Simulation summary

Calculations on the (0 0 1) facet of sulphur (S) (space group Cmmm, no. 65) (15.5 Å thick film) with PBE+D3(BJ) yield a specific surface energy of 0.34 J m⁻².
Calculations on SiGeN2O (space group P21) with SevenNet-0 (machine-learned potential) yield an incompressibility of 96 GPa.
With vdW-DF, we obtain for the (1 0 0) facet of lanthanum ditelluride (LaTe2) (space group Pma2, no. 28) (11.3 Å thick film) an electron work function of 4.82 eV.
With DFT (r2SCAN), we obtain for the (0 1 0) facet of ordered Sn0.5Si0.5O2 (space group Cmmm, no. 65) (9.6 Å thick film) an ionization potential (IP) of 7.25 eV.
Calculations on a sheet of In2SeS (space group P3m1) (1 layer) with hybrid DFT (HSE06) (remark: doubtful) yield an ionization potential (IP) of 6.82 eV.
Calculations on the (11-20) facet of NiFe (space group P-6m2, no. 187) (8.6 Å thick film) with r2SCAN+rVV10 yield a magnetic moment per atom of 1.81 μB per atom.
Calculations on the B_C defect in TaWCN (space group Pmm2, no. 25) (1 out of 8) with DFT (PBEsol) yield a density of electronic states g(E) within roughly 0.4 eV on either side of the Fermi level of 0.167 states/eV per atom.
With DFT (PBE), we obtain for the (0 0 1) facet of manganese ditelluride (MnTe2) (space group Pa-3, no. 205) (10.1 Å thick film) (remark: doubtful) a density of electronic states g(E) within roughly 0.2 eV on either side of the Fermi level of 0.591 states/eV per atom and a spin polarisation near the Fermi level of 0.49 %.
With PBE+D3(BJ), we obtain for the Si_Bi defect (site 3 of 4) in ordered BiI0.75Br0.25 (space group Cm, no. 8) (1 out of 12) (remark: doubtful) a ΔE_sub of 1.40 eV.
With r2SCAN+rVV10, we obtain for the (0 1 0) facet of marcasite-type iron diphosphide (16.9 Å thick film) (remark: doubtful) a calculated E_gap of 0.23 eV. When bulk FeP2 (C18, Pnnm) is measured, the band gap is 0.4 eV.
Calculations on a (001) film of PbS (about 15 Å thick) with DFT (PBE) yield a calculated E_gap of 0.58 eV.
Calculations on RuTi (space group R-3m, no. 166) with DFT (PBEsol) yield a unit-cell parameter a of 4.304 angstrom, a lattice parameter c of 5.277 angstrom, a mass per unit volume of 8.764 g cm⁻³, a mean NN distance of 2.636 angstrom and an average distance from Ti to its 8 nearest neighbors of 2.637 angstrom.
With hybrid DFT (HSE06), we obtain for boron nitride (BN) (space group P3m1, no. 156) (at a (0001) biaxial strain of +1%) a calculated widest band gap in the vicinity of the Fermi level of 5.596 eV and a calculated electronic gap between occupied and empty levels of 5.596 eV. Experiment gives unstrained BN (hexagonal, P63/mmc) a band gap of 6.0 eV.
With DFT (r2SCAN), we obtain for the (010) surface of Mg3Zn2O5 (space group Immm) (6.4 Å film) an ionization potential (IP) of 5.27 eV.
With optB88-vdW, we obtain for a freestanding sheet of TaMoS4 (space group Pm, no. 6) (2 monolayers) a cleaving energy of 0.49 J m⁻².
With DFT (PBEsol), we obtain for the (0 0 1) facet of ruthenium metal (Ru) (space group Fm-3m, no. 225) (13.2 Å thick film) a specific surface energy of 3.39 J m⁻².
Calculations on B2 YIn (space group Pm-3m, no. 221) with SevenNet-l3i5 (machine-learned potential) yield a G_VRH of 8.27 GPa, a Hill Young's modulus E_H of 23.68 GPa, a second-order elastic constant C11 of 59.20 GPa, a second-order elastic constant C12 of 56.65 GPa, a second-order elastic constant C44 of 21.86 GPa and a Poisson's ratio (Voigt–Reuss–Hill average) of 0.431.
Calculations on the (1 1 0) facet of antifluorite magnesium silicide (8.9 Å thick film) with DFT (PBE) (remark: doubtful: it includes the strain energy of another functional's geometry) yield a specific surface energy of 0.79 J m⁻².
Calculations on the neutral Ga_Al defect (site 1 of 2) in Ga2AlAs3 (space group P1, no. 1) (24-atom cell, chemical potentials of the pure elements) with DFT (LDA) (remark: doubtful: it includes the strain energy of another functional's geometry) yield a defect formation energy of 0.34 eV.
Calculations on a freestanding sheet of ordered Sb2S1.5Se1.5 (space group Pmn2_1, no. 31) (2 monolayers) with r2SCAN+D3(BJ) yield an electron effective mass of 0.24 mₑ.
Calculations on Hg3ZnS3Se (space group Pm, no. 6) with DFT (r2SCAN) yield an average volume per atom of 25.2 Å3/atom.
Calculations on Al substituting for Pb in beta-PbO (space group Pbcm) (1 in 16) with rVV10 yield a unit-cell parameter a of 5.876 angstrom, a cell parameter along the b axis of 5.461 angstrom, a lattice parameter c of 4.881 angstrom, an average bond length at the dopant site (4 nearest neighbors) of 1.817 angstrom and a volume change per atom of -1.995 %.
With optB86b-vdW, we obtain for a sheet of WSTe (space group R3m) (2 layers) (remark: doubtful) an electron affinity χ of 5.70 eV.
Calculations on the Co_Li defect in LiAgCl2 (space group R-3m, no. 166) (1 out of 7) with DFT (PBEsol) yield a unit-cell parameter a of 3.620 angstrom, a lattice parameter c of 22.01 angstrom, an average bond length at the dopant site (6 nearest neighbors) of 2.382 angstrom and a volume change per atom of -1.915 %.
With DFT (r2SCAN), we obtain for the (1 1 1) facet of antifluorite dipotassium sulfide (12.9 Å thick film) a specific surface energy of 0.20 J m⁻².
Calculations on the Sb_S defect in CsCNS (space group Pnma, no. 62) (doped with 12.5% antimony) with r2SCAN+D3(BJ)-ATM yield a net μ_spin per cell of 1 μB and a largest atomic spin magnetic moment of 0.103 μB.
Calculations on the (11-20) facet of ordered Ga0.5Al0.5N (space group P3m1, no. 156) (4.7 Å thick film) with DFT (LDA) yield an ionization potential (IP) of 5.70 eV.
With DFT (PBEsol), we obtain for the (0 0 1) facet of diamond cubic tin (8.2 Å thick hydrogen-passivated film) an electron affinity χ of 4.04 eV.
With DFT (r2SCAN), we obtain for WTi3Si3Ge (space group Pm) a density of electronic states g(E) within roughly 0.4 eV on either side of the Fermi level of 0.510 states/eV per atom.
Calculations on cubic argentous oxide with DFT (LDA) yield a second-order elastic constant C11 of 103.9 GPa, a second-order elastic constant C12 of 102.7 GPa and a second-order elastic constant C44 of -4.06 GPa.
Calculations on LaPd2Sb2 (space group P4/nmm, no. 129) with DFT (PBEsol) yield a unit-cell parameter a of 4.627 angstrom and a lattice parameter c of 10.40 angstrom. In experiments on it, a = 4.568, c = 10.266 Å (CaBe2Ge2 type, polycrystal, x-ray diffraction).
With DFT (LDA), we obtain for the (11-20) facet of Ba2PCl (space group R-3m, no. 166) (11.4 Å thick film) a mean NN distance of 3.068 angstrom, a separation of the film's two opposite outermost atomic planes of 8.895 angstrom and a shortest interatomic distance d_min of 3.030 angstrom.